First-principles data

compound & system & functional & remark & result \\
\hline
a Wulff-shaped particle of non-polar orthorhombic (Pbcn) HfO2 & with water at a chemical potential of -1.0 eV from a free molecule's energy at 0 K, from bulk and surface energies alone & r²SCAN on r²SCAN+rVV10 geometries & the same calculation in r2SCAN+rVV10 missed its lab check; rough under about 2 nm & equivalent sphere diameter below which it is more stable than the monoclinic (P21/c) phase (at that phase's density) 0.57 nm \\
H-terminated Si(100)-(2×1) (one H per dimer atom) & band of the antisymmetric N-C stretch of CH3 bonded to N (mixed with the rock of CH3 bonded to N; 2 modes per cell) at the reacting site after the step Si-H* + HfCp(NMe2)3 → Si-Hf(C5H5)(NMe2)2* + HNMe2, computational cell 1.2 nm² in area & r²SCAN+rVV10 & the product may have lower forms & lower end of the band's harmonic frequency range 1162 cm⁻¹; ν̃_harm of the band's highest-wavenumber component 1179 cm⁻¹ \\
amorphous SiO$_2$ surface with an OH density of 4.1 nm⁻² & reaction O-H* + HfCp(NMe2)3 → O-Hf(C5H5)(NMe2)2* + HNMe2 (HfCp(NMe2)3 = (cyclopentadienyl)tris(dimethylamido)hafnium) at a full inhibitor layer of methanesulfonic acid (bound by MeSO3H + OH* → CH3SO3* + H2O; 3.4 per nm²), less one molecule per cell,, 1.45 nm² of surface per supercell & r²SCAN+rVV10 & not checked against measurements; an unconfirmed saddle; one patch of a glass that a learned potential made; the slab has a lower form & energy of the transition state with respect to the separated reactants -0.35 eV; activation barrier from the adsorbed state 0.41 eV; increase in TS energy caused by the inhibitor, relative to the uninhibited surface, each at its best site 1.24 eV \\
bare AlN(10-10) & surface Al atom (bonded to 3 N, and to C of the adsorbate; 0.2 Å above the adsorbate-free surface's top heavy atom) beside reacted AlMe2Cl (split into CH3AlCl (on Al and N) and CH3 (on Al)), coverage 1.08 per nm² & HSE06 ΔSCF on r²SCAN+rVV10 geometries & its lab check passed, but had no case like this; its calibration, in a metal, may not carry over; other products may be lower & Al 2p3/2 binding energy (referenced to the vacuum level of the adsorbate-free surface, calibrated to one measured line) 77.48 eV \\
Si$_2$H$_6$ on the bare (101) surface of anatase TiO$_2$ & adsorbed as the whole molecule, 0.86 per square nanometre & r²SCAN+rVV10 & at best metastable, as a reacted form is lower in r2SCAN+rVV10; some Bader basins are ill defined & adsorbate charge state from Bader charge analysis (net charge, electron gain negative) 0.06 e \\
near-interface O vacancy at Al$_2$O$_3$ on cation-terminated In$_{0.5}$Ga$_{0.5}$As(001) & 4.5 Å into the amorphous Al2O3 from interface 2, the lower cation-terminated (001) face of In0.5Ga0.5As against Al2O3, at a site bonded to 3 Al & hybrid DFT (HSE06) & one site in one model; one charge is only metastable; this method missed its lab check; includes rebonding & vertical transition level relative to the valence band maximum of In$_{0.5}$Ga$_{0.5}$As, q = 0 → +1 0.04 eV; E$_{relax}$ after vertical transition (0 → +1) 1.93 eV; 1D configuration coordinate offset ΔQ, charge states +1/0 6.3 amu^½ Å \\
SiGe model cluster GeH(OH)$_2$-SiH$_3$ at the first transition state of its germanium–silicon bond cleavage by HF in aqueous medium & 3 further explicit waters, etchant at 1 mol/L, associative path; at this point: Ge-F forms and 2 H transfers & ωB97M-V/SMD//B3LYP-D4 & - & Ge-Si WBO (bond to leaving group) 0.94; partial charge on the central Ge from IAO population analysis 1.02 e; leaving Si atom charge (IAO) 0.42 e; Wiberg index for the partially formed Ge-F bond 0.16 \\
Au_2 cluster adsorbed on Ir(111) & lowest total energy among the structures sampled, no cluster-surface reaction & r²SCAN+rVV10 & this method missed its lab check & per-atom dissociation energy of the supported cluster into isolated adatoms 0.08 eV; reaction energy for cluster(N) → cluster(N−1) + isolated adatom, all adsorbed 0.16 eV; energy per atom above the bulk-metal reference 0.29 eV; average binding energy per atom of the supported cluster, free-atom reference (positive = bound) 3.53 eV \\